DFT results

AgZn<sub>2</sub>GaO<sub>4</sub> [I-42m, tetragonal], p-type transport by r²SCAN with spin–orbit coupling (remark: The undoped crystal's own electrons and holes change the coefficient by 10 μV/K or more up to 10¹⁹ per cm³ at 600 K and up to 10²⁰ at 900 K, and the second set's often at heavier doping and lower temperature too. Those values, of which some even have their sign reversed, hang on the gap, and on giving electrons and holes the same relaxation time. r2SCAN usually makes a gap too narrow. HSE06 gives these bands a gap of 1.60 eV) => maximum power factor per unit relaxation time (PF/τ) at room temperature 22 ×10¹⁰ W/(m K² s), maximum power factor per unit relaxation time (PF/τ) at 600 K 31 ×10¹⁰ W/(m K² s), maximum power factor per unit relaxation time (PF/τ) at 900 K 31 ×10¹⁰ W/(m K² s)
BaMgBiF [P4/nmm, tetragonal], electron transport by r²SCAN with spin–orbit coupling (remark: The undoped crystal's own electrons and holes change the coefficient by 10 μV/K or more up to 10¹⁸ per cm³ at 900 K, and the second set's often at heavier doping and lower temperature too. Those values hang on the gap, and on giving electrons and holes the same relaxation time. r2SCAN usually makes a gap too narrow. HSE06 gives these bands a gap of 0.90 eV) => (S²σ/τ)_max at room temperature subject to abs(S) ≥ 100 μV/K 3.0 ×10¹⁰ W/(m K² s), (S²σ/τ)_max at T = 600 K subject to abs(S) ≥ 100 μV/K 18 ×10¹⁰ W/(m K² s)
Sb(SeO<sub>3</sub>)F [P2<sub>1</sub>/m, monoclinic], p-type transport by HSE06 with spin–orbit coupling => maximum power factor per unit relaxation time (PF/τ) at room temperature 24 ×10¹⁰ W/(m K² s), maximum power factor per unit relaxation time (PF/τ) at 600 K 56 ×10¹⁰ W/(m K² s), maximum power factor per unit relaxation time (PF/τ) at 900 K 75 ×10¹⁰ W/(m K² s)
orthorhombic vanadium(V) oxide [Pmmn, orthorhombic], p-type transport by HSE06 with spin–orbit coupling => maximum power factor per unit relaxation time (PF/τ) at room temperature 17 ×10¹⁰ W/(m K² s), maximum power factor per unit relaxation time (PF/τ) at 600 K 39 ×10¹⁰ W/(m K² s), maximum power factor per unit relaxation time (PF/τ) at 900 K 54 ×10¹⁰ W/(m K² s)
ZnAlON [Pca2<sub>1</sub>, orthorhombic], p-type transport by r²SCAN with spin–orbit coupling => maximum power factor per unit relaxation time (PF/τ) at room temperature 9.4 ×10¹⁰ W/(m K² s), maximum power factor per unit relaxation time (PF/τ) at 600 K 25 ×10¹⁰ W/(m K² s), maximum power factor per unit relaxation time (PF/τ) at 900 K 36 ×10¹⁰ W/(m K² s)
YAgS<sub>2</sub> [P3m1, trigonal], electron transport by r²SCAN with spin–orbit coupling => maximum power factor per unit relaxation time (PF/τ) at room temperature 20 ×10¹⁰ W/(m K² s), maximum power factor per unit relaxation time (PF/τ) at 600 K 60 ×10¹⁰ W/(m K² s), maximum power factor per unit relaxation time (PF/τ) at 900 K 93 ×10¹⁰ W/(m K² s)
CZTS [I-4, tetragonal], electron transport by HSE06 with spin–orbit coupling => (S²σ/τ)_max at room temperature subject to abs(S) ≥ 100 μV/K 1.6 ×10¹⁰ W/(m K² s), (S²σ/τ)_max at T = 600 K subject to abs(S) ≥ 100 μV/K 4.6 ×10¹⁰ W/(m K² s), (S²σ/τ)_max at T = 900 K subject to abs(S) ≥ 100 μV/K 20 ×10¹⁰ W/(m K² s)
CaWON<sub>2</sub> [P1, triclinic], p-type transport by HSE06 with spin–orbit coupling => maximum power factor per unit relaxation time (PF/τ) at room temperature 12 ×10¹⁰ W/(m K² s), maximum power factor per unit relaxation time (PF/τ) at 600 K 25 ×10¹⁰ W/(m K² s), maximum power factor per unit relaxation time (PF/τ) at 900 K 32 ×10¹⁰ W/(m K² s)
WMoSe4 [Cmm2], electrons by r²SCAN with spin–orbit coupling (remark: The undoped crystal's own electrons and holes change the coefficient by 10 μV/K or more up to 10¹⁸ per cm³ at 900 K, and the second set's often at heavier doping and lower temperature too. Those values hang on the gap, and on giving electrons and holes the same relaxation time. r2SCAN usually makes a gap too narrow. HSE06 gives these bands a gap of 1.43 eV) => (S²σ/τ)_max at room temperature subject to abs(S) ≥ 100 μV/K 16 ×10¹⁰ W/(m K² s)
TmCuPb [P63mc], holes by r²SCAN with spin–orbit coupling (remark: The undoped crystal's own electrons and holes change the coefficient by 10 μV/K or more up to 10²⁰ per cm³ at 300 K, up to 10²¹ at 600 K and up to 10²¹ at 900 K, and the second set's often at heavier doping and lower temperature too. Those values, of which some even have their sign reversed, hang on the overlap, and on giving electrons and holes the same relaxation time. r2SCAN can close a real gap. In the DFT code and without spin-orbit coupling, HSE06 gives these bands no gap) => maximum power factor per unit relaxation time (PF/τ) at room temperature 0.091 ×10¹⁰ W/(m K² s), maximum power factor per unit relaxation time (PF/τ) at 600 K 0.10 ×10¹⁰ W/(m K² s), maximum power factor per unit relaxation time (PF/τ) at 900 K 0.12 ×10¹⁰ W/(m K² s)
chalcopyrite GaAlP<sub>2</sub>, p-type transport by r²SCAN with spin–orbit coupling => maximum power factor per unit relaxation time (PF/τ) at room temperature 18 ×10¹⁰ W/(m K² s), maximum power factor per unit relaxation time (PF/τ) at 600 K 49 ×10¹⁰ W/(m K² s), maximum power factor per unit relaxation time (PF/τ) at 900 K 88 ×10¹⁰ W/(m K² s)
ScAlTeO6 [P-31c], electrons by r²SCAN with spin–orbit coupling => maximum power factor per unit relaxation time (PF/τ) at room temperature 14 ×10¹⁰ W/(m K² s), maximum power factor per unit relaxation time (PF/τ) at 600 K 32 ×10¹⁰ W/(m K² s), maximum power factor per unit relaxation time (PF/τ) at 900 K 46 ×10¹⁰ W/(m K² s)